Formula  Space group  System  Functional  Remark  Result
Sc2CuInO5  P3m1  -  MS-B86bl  -  calculated band-gap energy 0.0 eV
K3NbO4  I-42m  -  DFT (r2SCAN)  doubtful  hole eff. mass (directional harmonic avg.) 5.631 m₀
CH3GeNO  Pnma  at 6 GPa  HSE06+D3  -  volume per atom 10 Å³ per atom
Sr2Mn2OSe2F2  I4/mmm  spins ferromagnetic  BEEF-vdW  -  magnetization M 1.0 μB per atom
Ti6TlInN2  P4/mmm  -  DFT (r2SCAN)  -  volume per atom 15 Å³ per atom
Hf2Se (dihafnium selenide)  P63/mmc  -  optB88-vdW  -  E_form -0.9 eV/atom
wurtzite-stannite Cu2HgGeS4  -  +2.25% biaxial strain parallel to (010), zero out-of-plane strain  DFT (PBEsol)  -  ⟨σ∥⟩ (tension positive) 3.682 GPa
Hf2ZrN2  R3m  -  DFT (PBEsol)  -  E_form -1.6 eV/atom